| formula | space group | theory | result |
|---|---|---|---|
| TlAlF$_{4}$ | C2/c, No. 15 | r²SCAN | electron effective mass along b 0.52 m_e; electron effective mass along c 0.69 m_e; conduction-band effective mass along the bc-plane normal 6.6 m_e |
| Zn$_{3}$MnCr$_{8}$Se$_{16}$ | R3m, No. 160 | r²SCAN | m$_{e}$* in the ab plane 0.60 m_e; electron effective mass along c 0.64 m_e |
| Rb$_{2}$PaI$_{5}$F | I4mm, No. 107 | r²SCAN+rVV10 | m$_{e}$* in the ab plane 5.1 m_e |
| RbAuPSe$_{2}$S | C2/m, No. 12 | r²SCAN+rVV10 | electron effective mass along b 0.19 m_e; electron effective mass along c 0.48 m_e; conduction-band effective mass along the bc-plane normal 1.6 m_e |
| CaLa2Fe3O9 | Pnma | r²SCAN+U | electron effective mass along b 0.33 m_e; electron effective mass along c 3.5 m_e |
| CaHf15O31 | P1 | r²SCAN | effective mass of electrons along the crystallographic a axis 1.5 m_e; effective electron mass along b* 6.0 m_e; electron effective mass along c 21 m_e |
| C6H7ClO4S | P212121 | r²SCAN+rVV10 | effective mass of electrons along the crystallographic a axis 3.9 m_e; electron effective mass along b 6.5 m_e; electron effective mass along c 7.3 m_e |
| Ag$_{7}$NbS$_{6}$ | Pc, No. 7 | r²SCAN | electron effective mass along b 0.29 m_e; electron effective mass m$_{e}$* at 11° to [10−1] 0.31 m_e; electron mass 24° off the ab-plane normal 0.33 m_e |
| Ag$_{2}$SiTe$_{3}$ | P2$_{1}$/c, No. 14 | r²SCAN+rVV10 | electron effective mass along b 0.41 m_e; m$_{e}$* at 5° from a 0.45 m_e; electron mass 5° off the ab-plane normal 1.3 m_e |
| Cs$_{2}$TaBr$_{4}$F$_{2}$ | C2/m, No. 12 | r²SCAN+rVV10 | electron effective mass along b 13 m_e; effective mass of electrons along the crystallographic a axis 15 m_e |
| Sr$_{2}$BeSi$_{2}$O$_{7}$ | P-42$_{1}$m, No. 113 | r²SCAN | m$_{e}$* in the ab plane 0.46 m_e; electron effective mass along c 0.49 m_e |
| Rb$_{2}$(O$_{2}$)(OH) | Fmmm, No. 69 | r²SCAN | electron effective mass along c 4.5 m_e; electron effective mass along b 6.0 m_e; effective mass of electrons along the crystallographic a axis 11 m_e |
| ordered Hf$_{0.5}$Ti$_{0.5}$O$_{2}$ | I-4m2, No. 119 | r²SCAN | m$_{e}$* in the ab plane 0.63 m_e; electron effective mass along c 23 m_e |
| BaO6H4 | P1 | r²SCAN | electron effective mass m$_{e}$* at 14° to [11−1] 0.61 m_e; electron effective mass m$_{e}$* at 10° to [1−10] 1.3 m_e; electron effective mass m$_{e}$* at 22° to [111] 3.0 m_e |
| CsNd(SeO3)2 | C2/c | r²SCAN | m$_{e}$* at 16° from the (100) plane normal 0.94 m_e; electron mass 16° off the c-axis 4.0 m_e; electron effective mass along b 5.5 m_e |
| C22H44N2O4 | P-1 | r²SCAN+rVV10 | electron effective mass along b 1.5 m_e; m$_{e}$* at 3° from the (100) plane normal 5.0 m_e |
| K$_{2}$NaPdF$_{6}$ | I4/mmm, No. 139 | r²SCAN | m$_{e}$* in the ab plane 2.1 m_e; electron effective mass along c 10 m_e |
| NiP3O9 | Pccn | r²SCAN+U | electron effective mass along b 0.67 m_e; effective mass of electrons along the crystallographic a axis 1.9 m_e |
| AgCuInCl6 | C2 | r²SCAN | electron effective mass m$_{e}$* at 4° to [101] 1.4 m_e; electron effective mass m$_{e}$* at 2° to [10−1] 4.5 m_e; electron effective mass along b 8.6 m_e |
| Rb$_{2}$Na$_{2}$BaSb$_{2}$ | R-3m, No. 166 | r²SCAN+rVV10 | m$_{e}$* in the ab plane 0.20 m_e; electron effective mass along c 0.16 m_e |
| GdYCu2O2S2 | P4mm | r²SCAN | m$_{e}$* in the ab plane 0.34 m_e; electron effective mass along c 0.62 m_e |
| CsZnO | Immm, No. 71 | r²SCAN+rVV10 | electron effective mass along b 0.62 m_e; effective mass of electrons along the crystallographic a axis 2.4 m_e; electron effective mass along c 21 m_e |
| Cs$_{2}$Pu$_{2}$HfSe$_{6}$ | C2/m, No. 12 | r²SCAN+rVV10 | electron effective mass along b 5.8 m_e; effective mass of electrons along the crystallographic a axis 13 m_e |
| Na6Mn3Br14 | P3 | r²SCAN+U+rVV10 | electron effective mass along c 30 m_e |